First-principles data

tetragonal BaCu₂P₂ in No. 139 / AM05 / DOS near EF (about ±0.2 eV): 0.479 states/eV per atom
cubic ScPdPtZn in No. 216 / DFT (r2SCAN) / DOS near EF (about ±0.2 eV): 0.476 states/eV per atom / Fermi-surface average of vF: 6.360 10⁵ m/s / Drude plasma energy ħω_p averaged over directions: 6.182 eV / product of resistivity and electron mean free path, averaged over directions: 9.114 10⁻¹⁶ Ω m²
trigonal CoPtW₂P₄ in No. 164 / hybrid DFT (HSE06) / DOS near EF (about ±0.2 eV): 0.231 states/eV per atom
orthorhombic Ta₂FeCoPd₄ in No. 65 / hybrid DFT (HSE06) / DOS near EF (about ±0.2 eV): 0.439 states/eV per atom / spin polarisation near the Fermi level: -70.68 % / largest local spin magnetic moment μ_spin: 3.342 Bohr magnetons
orthorhombic Ba₂CuNiGe₆ in No. 38 / DFT (r2SCAN) / DOS near EF (about ±0.2 eV): 0.315 states/eV per atom
tetragonal Ni₂CuIn in No. 123 / hybrid DFT (HSE06) / DOS near EF (about ±0.2 eV): 0.236 states/eV per atom / Fermi-surface average of vF: 6.701 10⁵ m/s
tetragonal Ni₂PdSi₂ in No. 127 / GAM / DOS near EF (about ±0.2 eV): 0.175 states/eV per atom
CuAg in P-6m2 / DFT-LDA / DOS near EF (about ±0.2 eV): 0.299 states/eV per atom / Fermi-surface average of vF: 11.18 10⁵ m/s
orthorhombic Zn₃Si in No. 25, fixed Cu₃Si cell / DFT (r2SCAN) / DOS near EF (about ±0.2 eV): 0.292 states/eV per atom / Fermi-surface average of vF: 11.16 10⁵ m/s
tetragonal LaAgMgGa₄ in No. 123 / DFT-LDA / DOS near EF (about ±0.2 eV): 0.411 states/eV per atom
rhombohedral Hf₂Co₃Al in No. 166 / DFT (PBEsol) / DOS near EF (about ±0.2 eV): 0.790 states/eV per atom / G_VRH: 91.02 GPa / Hill Young's modulus EH: 235.2 GPa / second-order elastic constant C11: 343.6 GPa / second-order elastic constant C12: 92.62 GPa / second-order elastic constant C13: 126.4 GPa
tetragonal Li₄NiZn₃ in No. 123 / DFT (PBEsol) / DOS near EF (about ±0.2 eV): 0.393 states/eV per atom
tetragonal ordered HfSiTe₀.₅Se₀.₅ in No. 99 / LDA+SOC / DOS near EF (about ±0.2 eV): 0.091 states/eV per atom
hexagonal YZrSnC in No. 187, fixed ScZrSnC cell / DFT (r2SCAN) / DOS near EF (about ±0.2 eV): 0.274 states/eV per atom
Pb2Fe2OS2F2 in I4/mmm, -1% biaxial strain in the (001) plane / BEEF-vdW / DOS near EF (about ±0.2 eV): 0.347 states/eV per atom / spin polarisation near the Fermi level: -57.84 % / largest local spin magnetic moment μ_spin: 3.418 Bohr magnetons / strain-induced change in total energy: 1.809 meV/atom / mean in-plane stress σ∥ (positive = tensile): -1.572 GPa
Ti2NbZn in I4/mmm / DFT (PBEsol) / DOS near EF (about ±0.2 eV): 1.067 states/eV per atom / Fermi-surface average of vF: 2.775 10⁵ m/s / G_VRH: 49.70 GPa / Hill Young's modulus EH: 132.9 GPa / second-order elastic constant C11: 176.1 GPa / second-order elastic constant C12: 135.4 GPa
trigonal NbMo₂Se₂Te₄ in No. 156, (0001) in-plane biaxial strain of -4.5%, no out-of-plane cell relaxation / hybrid DFT (HSE06) / DOS near EF (about ±0.2 eV): 0.345 states/eV per atom
La2Mn2O3Te2 in I4/mmm, on the lattice of La2Mn2O3Se2 / optB86b-vdW / DOS near EF (about ±0.2 eV): 0.148 states/eV per atom / largest local spin magnetic moment μ_spin: 3.917 Bohr magnetons
rhombohedral W₄Mo₃ in No. 160 / hybrid DFT (HSE06) / DOS near EF (about ±0.2 eV): 0.365 states/eV per atom
orthorhombic Sc₂AlP in No. 63 / DFT (r2SCAN) / DOS near EF (about ±0.2 eV): 0.365 states/eV per atom
tetragonal CaCuSn in No. 129 / DFT (PBEsol) / DOS near EF (about ±0.2 eV): 0.491 states/eV per atom
HfV2C in Cmmm / LAK / DOS near EF (about ±0.2 eV): 0.631 states/eV per atom / Fermi-surface average of vF: 3.383 10⁵ m/s
rhombohedral BaCu in No. 166 / rSCAN / DOS near EF (about ±0.2 eV): 0.648 states/eV per atom
tetragonal Hf₄GaPb in No. 97 / r²SCAN+SOC / DOS near EF (about ±0.2 eV): 0.559 states/eV per atom
MgYZnGa in F-43m, on the lattice of MgYAuGa / DFT (r2SCAN) / DOS near EF (about ±0.2 eV): 0.231 states/eV per atom / Fermi-surface average of vF: 6.054 10⁵ m/s / Drude plasma energy ħω_p averaged over directions: 4.346 eV / product of resistivity and electron mean free path, averaged over directions: 21.47 10⁻¹⁶ Ω m²
orthorhombic Ca₂RuIrGaSi in No. 25 / WC / DOS near EF (about ±0.2 eV): 0.302 states/eV per atom
monoclinic ordered InSn₀.₅Ge₀.₅S₂ in No. 10 / DFT (r2SCAN) / DOS near EF (about ±0.2 eV): 0.389 states/eV per atom / G_VRH: 25.50 GPa / Hill Young's modulus EH: 67.55 GPa / Hill-averaged Poisson ratio: 0.324 / longitudinal wave velocity of the polycrystalline aggregate: 4.369 km s⁻¹ / polycrystalline shear wave velocity: 2.228 km s⁻¹
tetragonal V₄PdZn in No. 123, fixed V₄NiZn cell / hybrid DFT (HSE06) / DOS near EF (about ±0.2 eV): 0.642 states/eV per atom
orthorhombic ReRh₂ in No. 63, under biaxial strain of -2% in the (010) plane / BEEF-vdW / DOS near EF (about ±0.2 eV): 0.661 states/eV per atom / strain-induced change in total energy: 22.98 meV/atom / mean in-plane stress σ∥ (positive = tensile): -13.11 GPa
orthorhombic BAl₂PAs₂ in No. 71 / vdW-DF3-opt2 / DOS near EF (about ±0.2 eV): 0.396 states/eV per atom
L12 Ni₃Ge / hybrid DFT (HSE06) / DOS near EF (about ±0.2 eV): 0.354 states/eV per atom / Fermi-surface average of vF: 1.889 10⁵ m/s
InGaAl2N3Sb in Pm, on the lattice of InGaAl2N3As / DFT (PBEsol) / DOS near EF (about ±0.2 eV): 0.202 states/eV per atom